C4HP5 in P21/c, #14
functional: HSE06+D3(BJ)
remark: doubtful: a missing or small moment may come from starting with too little spin, or none
computed energy gap: 0.00 eV

ZrPt3Se6Te2 in P3m1, #156
functional: HSE06+D3(BJ)
computed energy gap: 0.00 eV